Simulation summary

| Formula | Symmetry | Method | Remark | Result |
|---|---|---|---|---|
| Ti2WCu | Fm-3m | r²SCAN | - | reflectance at 450 nm 55 %; reflectance at 550 nm 57 %; reflectance at 633 nm 65 %; reflectance at 650 nm 64 % |
| LaY₂Ag | P4/mmm, tetragonal | r²SCAN | - | volume dependence of the magnetic moment, ∂ln m/∂ln V 0.36; K 43.6 GPa |
| HfCoRhZn | F4̄3m, cubic | r²SCAN | metallic, and in good metals electrons carry most of the heat | Pugh ratio (K/G) 2.52; compressional wave velocity 4.66 km s⁻¹; transverse elastic wave velocity v_t 2.38 km s⁻¹; average speed of sound 2.66 km s⁻¹; T_D 326 K; theoretical minimum κ_L 0.88 W m⁻¹ K⁻¹ |
| MnFe₂Zn | P4/mmm, tetragonal | r²SCAN | - | mean atomic volume 13 Å^3/atom |
| Ca3RhPd2 | Cmmm | r²SCAN | - | interband ε_2 at 3 eV 4.8; interband ε_2 at 5 eV 3.9 |
| Pd7SnTe2 | I4/mmm | HSE | - | computed electronic band gap 0.0 eV |
| Cs₃LaSb₂O₆ | P3̄m1, trigonal | r²SCAN | - | distance between the nearest antimony and oxygen atoms 1.94 Å; distance between the nearest lanthanum and oxygen atoms 2.43 Å; distance between the nearest cesium and oxygen atoms 3.21 Å |
| FeNiPt₄Ga₂ | P4/mmm, tetragonal | r²SCAN | - | magnetic moment per atom 0.3 μB per atom |